Computed values

Zn<sub>5</sub>Pb<sub>3</sub>Si<sub>4</sub> [P-43m] by WC → cell volume per atom 21.4 Å³/atom